Simulation summary

## hexagonal Cs2AgAuTe2 (space group P-6m2)
optB88-vdW results
computed band gap Eg: 0.00 eV

## Ba2LaS3 (space group P-3m1), on the lattice of Ca2LaS3
DFT-r2SCAN results
remark: without LO-TO splitting
highest optical phonon frequency at Γ: 313 1/cm

## Y2SSe2 (space group Immm), -1.5% biaxial strain in the (100) plane
PET-OMAD-S (machine-learned potential) results
strain energy per atom: 4.821 meV/atom
avg. in-plane stress (+ = tension): -1.952 GPa

## trigonal Eu2O2Se (space group P-3m1), -2% uniaxial strain along [11-20]
DFT-PBEsol results
magnetic moment: 2.40 μB per atom

## wurtzite-derived BeSiN2, -0.8% biaxial strain in the (001) plane
DFT-HSE06 results
computed band gap Eg: 6.46 eV

## orthorhombic ZnPb3S2Se2 (space group Pmm2)
HISS results
computed smallest direct gap: 0.737 eV
directionally averaged hole effective mass (harmonic mean): 0.218 m₀

## Cu2InGaSe2Te2 (space group C2), +1.5% biaxial strain in the (001) plane
PET-OMAD-S (machine-learned potential) results
strain energy per atom: 3.586 meV/atom
avg. in-plane stress (+ = tension): 1.476 GPa

## cubic Mo6AlGe (space group Pm-3)
HISS results
average DOS within approximately ±0.2 eV of the Fermi level: 0.424 states/eV per atom

## monoclinic Hf2ZrS6 (space group Cm), +2% uniaxial strain along [100], other dimensions held
DFT-r2SCAN results
remark: without LO-TO splitting
highest optical phonon frequency at Γ: 398 1/cm

## rhombohedral TaW2B6 (space group R-3m), -1.5% uniaxial strain along [11-20]
DFT-PBEsol results
lowest zone-center optical phonon frequency (negative if imaginary): 107.3 1/cm

## triclinic NO2 (space group P-1)
r2SCAN+D3(BJ) results
computed band gap Eg: 2.84 eV

## Ca4N2ClI (space group P-6m2), -3% uniaxial strain along [11-20]
DFT-HSE06 results
computed smallest direct gap: 3.340 eV
strain energy per atom: 7.095 meV/atom
σ_uniaxial (tensile > 0): -3.710 GPa

## CsLaTe2 (space group R3m)
M05 results
computed smallest direct gap: 3.751 eV

## monoclinic HfS3 (space group P2_1/m)
DFT (LDA) results
lowest zone-center optical phonon frequency (negative if imaginary): 77.40 1/cm

## trigonal AgTlGeBr6 (space group P312)
DFT-PBEsol results
formation energy: -0.62 eV per atom

## monoclinic ZrWO4 (space group Pc)
DFT-HSE06 results
atomic volume: 11.0 Å³/atom

## trigonal MgLu2C2 (space group P-3m1)
revTPSS results
remark: doubtful: it includes the strain energy of another functional's geometry
formation energy: -0.29 eV per atom

## tetragonal ordered BeCdS0.5Te1.5 (space group P-4m2)
PBEsol+D3 results
directionally averaged hole effective mass (harmonic mean): 0.246 m₀

## orthorhombic Cu3Ni3Sn2 (space group Fmmm)
DFT-r2SCAN results
remark: without LO-TO splitting
highest optical phonon frequency at Γ: 248 1/cm

## Sr2PtCo3 (space group R-3m)
PBEsol+SOC results
average DOS within approximately ±0.2 eV of the Fermi level: 1.121 states/eV per atom
largest local magnetic moment (spin contribution): 1.545 μ_B
maximum absolute site-resolved orbital moment m_orb: 0.130 μ_B

## rhombohedral Hf2CS (space group R-3m)
HSEsol results
average DOS within approximately ±0.2 eV of the Fermi level: 0.243 states/eV per atom
avg. Fermi velocity vF: 4.747 10⁵ m/s

## monoclinic ordered CdSiAs0.5P1.5 (space group C2), on the lattice of Cd2Ge2AsP3
DFT-HSE06 results
computed smallest direct gap: 2.025 eV

## tetragonal Li2BeSiSe4 (space group I-4)
WC results
remark: doubtful: it includes the strain energy of another functional's geometry
formation energy: -0.86 eV per atom

## Sc3S2 (space group R-3m), +4.5% shear strain between [11-20] and [0001]
HSE12 results
average DOS within approximately ±0.2 eV of the Fermi level: 0.488 states/eV per atom
strain energy per atom: 7.742 meV/atom
τ_shear: 2.818 GPa

## rhombohedral Al2C3N6 (space group R-3c)
DFT-HSE06 results
mass density: 2.460 g/cm³
average nearest-neighbor distance ⟨dNN⟩: 1.355 angstrom
unit-cell edge length a: 5.450 angstrom
length of lattice vector c: 27.40 angstrom
average distance from the Al site to its 6 nearest neighbors: 2.012 angstrom

## monoclinic ordered CsSnBr0.25Cl2.75 (space group Pm)
DFT-r2SCAN results
electron band mass: 0.91 m₀

## monoclinic ordered In0.25Al0.75Sb0.5As0.5 (space group Cm), +1.6% biaxial strain in the (010) plane, other dimensions held
DFT-HSE06 results
computed band gap Eg: 0.45 eV

## monoclinic CuCdAlS3 (space group Cm)
DFT-PBEsol results
remark: doubtful
static εr: 9.8

## SrHg2In2 (space group I4/mmm)
PET-OMAD-S (machine-learned potential) results
remark: without LO-TO splitting
highest optical phonon frequency at Γ: 128 1/cm

## orthorhombic W2CSi (space group Imm2)
PET-MAD-S 1.6 (machine-learned potential) results
lowest zone-center optical phonon frequency (negative if imaginary): 137.0 1/cm

## tetragonal LaCu2GeSi (space group I4mm)
r2SCAN+SOC results
average DOS within approximately ±0.2 eV of the Fermi level: 0.276 states/eV per atom

## tetragonal ordered AlP0.5As0.5 (space group P-4m2), +2.4% uniaxial strain along [001]
DFT-PBEsol results
atomic volume: 21.8 Å³/atom